First-principles data

* H/Si(001)-(2×1), reaction H* + H* → H2(g) (recombinative desorption; both atoms leave one Ge atom) with both atoms from the first of two neighbouring top atoms that aren't dimerised (GeH-H and GeH-H), 2.36 nm² cell: ωB97M-V//r²SCAN+rVV10 (remark: not checked against measurements) reaction energy to the separated products 1.13 eV, energy change of reaction up to the adsorbed products 1.27 eV
* elementary step SiF₂CH₃* + * → SiFCH₃* + F* on NbSi₂(101̄2) with Si termination: RPBE//rev-vdW-DF2 (remark: not checked against measurements) ΔE of reaction with adsorbates at infinite separation 0.31 eV
* a-Al₂O₃ (7.2 OH/nm²), reaction [C2H5O]* + MoCl5 → Cl* + [C2H5O]MoCl4 at a full inhibitor layer of ethanol (bound by EtOH + OH* → C2H5O* + H2O; 5.4 per nm²), less one molecule per cell,, 1.11 nm² cell: HSE06-D3(BJ)//r²SCAN+rVV10 (remark: not checked against measurements; in the adsorbed product the ligand only bridges to the surface; one patch of a glass that a learned potential made; the slab has a lower form) ΔE_r for forming the adsorbed products from the non-interacting reactants -0.90 eV
* a-Si₃N₄ surface bearing 4.3 NH₂ groups and 4.3 NH groups per nm², reaction N-H* + Ru(EtCp)(dmpd) → N-Ru(dmpd)* + EtCpH (Ru(EtCp)(dmpd) = (2,4-dimethylpentadienyl)(ethylcyclopentadienyl)ruthenium) at a full inhibitor layer of acetic acid (bound by AcOH + NH2* → C2H3O2* + NH3; 4.3 per nm²), 1.16 nm² cell: r²SCAN+rVV10 (remark: not checked against measurements; its edge-sharing tetrahedra may be unusually reactive; one patch of a glass that a learned potential made; the slab has a lower form) ΔE, separated reactants → separated products 2.23 eV
* bare Cu(111), reaction Ru(EtCp)2 → C14H17Ru* + H* (by C-H scission; Ru(EtCp)2 = bis(ethylcyclopentadienyl)ruthenium) at a full inhibitor layer of iodoethane (bound by EtI → C2H5* + I*; 2.7 per nm²), less one molecule per cell,, 1.48 nm² cell: rev-vdW-DF2//r²SCAN+rVV10 (remark: not checked against measurements) ΔE_r for forming the adsorbed products from the non-interacting reactants -0.51 eV
* AlN with an amorphous structure, reaction Al-N + HBr → Al-Br + H-N of one molecule with one Al-N bond, mean over 3 typical bonds: rev-vdW-DF2 on r²SCAN+rVV10 geometries (remark: the same calculation in r2SCAN+rVV10 missed its lab check on reaction energies; a learned potential made the glass; the search is unsure in glasses with a metal; at some sites the attacked bond doesn't fully break; at some sites it includes a lasting rearrangement of the glass) E(product) − E(empty glass) − E(free molecule) 3.56 eV
* a-SiO₂ (4.1 OH/nm²), reaction [C6H4N3]* + RuO4 → [C6H4N3]O2RuO2* at a full inhibitor layer of benzotriazole (bound by benzotriazole + OH* → C6H4N3* + H2O; 2.1 per nm²), less one molecule per cell,, 1.45 nm² cell: r²SCAN+rVV10 (remark: not checked against measurements; one patch of a glass that a learned potential made; the reference layer relaxed to a lower form; the slab has a lower form) ΔE_r for forming the adsorbed products from the non-interacting reactants -0.87 eV
* reaction SiH₂N(CH₃)₂(a) → SiHN(CH₃)₂(a) + H(a) on RhSi(011) in the MnP structure with Si termination (axes b < a < c): optB88-vdW//rev-vdW-DF2 (remark: not checked against measurements) ΔE of reaction with adsorbates at infinite separation 0.02 eV
* clean W(110) surface, reaction Zr(NMe2)4 → Zr(NMe2)3* + NMe2* (Zr(NMe2)4 = tetrakis(dimethylamido)zirconium) at a full inhibitor layer of acetic acid (bound by AcOH → C2H3O2* + ½ H2; 7.4 per nm²), less one molecule per cell,, 1.48 nm² cell: optB88-vdW//r²SCAN+rVV10 (remark: not checked against measurements; the inhibitors move aside, over an unknown barrier) ΔE_r for forming the adsorbed products from the non-interacting reactants 1.08 eV
* clean Si(001)-2x1 with its in-plane lattice constant changed by −3.0%, reaction Ge (adatom) + Si (top layer) → Ge (top layer) + Si (adatom) (an adatom's exchange into the top layer), 2.22 nm² cell: HSE06-D3(BJ)//r²SCAN+rVV10 (remark: not checked against measurements) E_rxn 0.30 eV, reaction energy into the product at the optimal site identified 0.08 eV
* a-SiCN:H with 39 at.% H (modeled as Si₃₆N₂₂C₂₈H₅₄), reaction Si-N + CH3OH → Si-OCH3 + H-N of one molecule with one Si-N bond, mean over 3 typical bonds: PBE0-D3(BJ) on r²SCAN+rVV10 geometries (remark: the same calculation in r2SCAN+rVV10 missed its lab check on reaction energies; the glass is a bond-switching model; at some sites the attacked bond doesn't fully break) E(product) − E(empty glass) − E(free molecule) 0.95 eV
* Ir(CH₂CHCHCH₂)(ads) → Ir(ads) + CH₂CHCHCH₂(ads) on Ir(111): rev-vdW-DF2 (remark: this method puts whole depositions too far uphill) ΔE of reaction with adsorbates at infinite separation 0.42 eV